Computed values

LAK ΔSCF on r2SCAN geometries predicts that a Zn atom (neighbours O at 1.84, 1.86 and 1.89 Å; nearest metal Zn at 2.71 Å; 2.8 Å from the defect) at an O vacancy (charge +2; the missing O was bonded to 1 Ga and 2 Zn; nearest metals Ga at 2.5 Å, Zn at 2.8 Å, Zn at 2.9 Å, In at 3.0 Å and Ga at 3.7 Å) in InGaZnO₄ (amorphous, low density, 4.75 g/cm³) (remark: not checked against measurements; a learned potential made the glass; without the cell's charged background, about 0.2 eV higher per unit of positive charge) has a Zn 2p core-level shift (CLS) from the mean Zn binding energy in the pristine film of 0.89 eV.